First-principles data

* BaInP, thin film exposing the (100) face, about 8 Å thick (on the ordered crystal's own axes), with Sr for the outermost Ba: r2SCAN (remark: doubtful) density of states within about 0.2 eV of the Fermi energy 0.319 states/eV per atom